tetragonal Sr2CaPt4In3 (#115) / r²SCAN / Pt–In nearest-neighbor distance: 2.66 Å / Ca–Pt nearest-neighbor distance: 2.83 Å / Sr–Pt nearest-neighbor distance: 3.44 Å
monoclinic CsCdGaBr4 (#11) / r2SCAN+rVV10 / Cd–Br nearest-neighbor distance: 2.58 Å / Ga–Br nearest-neighbor distance: 2.79 Å / Cs–Br nearest-neighbor distance: 3.55 Å
tetragonal Co4PdIn5 (#123) / r²SCAN / Co–In nearest-neighbor distance: 2.70 Å / Pd–In nearest-neighbor distance: 2.82 Å
YTa4C4 (I4/m) / r²SCAN / Ta–C nearest-neighbor distance: 2.12 Å / Y–C nearest-neighbor distance: 2.41 Å
tetragonal Rb3TaCl7 (#127) / r2SCAN+rVV10 / Ta–Cl nearest-neighbor distance: 2.39 Å / Rb–Cl nearest-neighbor distance: 3.30 Å
rhombohedral AgSn2Se3S (#166) / r2SCAN+rVV10 / Ag–S nearest-neighbor distance: 2.42 Å / Ag–Se nearest-neighbor distance: 2.61 Å / Sn–S nearest-neighbor distance: 2.66 Å / Sn–Se nearest-neighbor distance: 2.76 Å
Sr2NiCu3Sb4 (P-4m2) / r²SCAN / Cu–Sb nearest-neighbor distance: 2.58 Å / Ni–Sb nearest-neighbor distance: 2.62 Å / Sr–Ni nearest-neighbor distance: 3.38 Å
triclinic Zr4O5N2 (#1) / r²SCAN / Zr–N nearest-neighbor distance: 2.09 Å / Zr–O nearest-neighbor distance: 2.10 Å
FeNiPt2 (P4/mmm) / r²SCAN / Ni–Pt nearest-neighbor distance: 2.64 Å / Fe–Pt nearest-neighbor distance: 2.67 Å
hexagonal Sc8Te (#189) / r²SCAN / Sc–Te nearest-neighbor distance: 2.96 Å / closest Sc–Sc contact distance: 3.08 Å
tetragonal ZrRh5In2 (#139) / r²SCAN / Rh–In nearest-neighbor distance: 2.77 Å / closest Rh–Rh contact distance: 2.77 Å / Zr–Rh nearest-neighbor distance: 2.77 Å
orthorhombic Zr2Rh2Al (#71) / r²SCAN / Rh–Al nearest-neighbor distance: 2.54 Å / Zr–Rh nearest-neighbor distance: 2.72 Å